Simulation summary

- B-for-Si substitution at the Σ5 (310)[001] symmetric tilt boundary in diamond-cubic Si, charge -1e, solute coverage 1/0.94 nm⁻²: DD-PBE0 (remark: not checked against measurements; no finite-size charge correction) segregation energy from a substitutional site in bulk Si (negative if bound) (most stable site) -0.19 eV